Formula	System	Functional	Remark	Work function with the adsorbate [eV]
TiN(111), with a full layer of O in the places of the next N, and H on one O in three	adsorbed product of the step O-H* + Si2Cl6 → O-Si(SiCl3)Cl2* + HCl (SiCl3 = trichlorosilyl), coverage 1.08 per nm²	r²SCAN on r²SCAN+rVV10 geometries	an idealized termination; the product may have lower forms	4.47
clean Al(111)	reacted Pt(MeCp)Me3 (split into C3H9Pt (on Al) and C6H7 (on Al)), adsorbate coverage of 0.91 per nm²	r²SCAN on r²SCAN+rVV10 geometries	other products may be lower	3.56
clean Co(0001)	intact adsorbed MoOCl4, adsorbate coverage of 1.19 per nm²	r²SCAN on r²SCAN+rVV10 geometries	at best metastable, as a reacted form is lower	5.46
clean Cu(111)	intact adsorbed pyrrole, adsorbate coverage of 1.14 per nm²	r²SCAN on r²SCAN+rVV10 geometries	-	3.80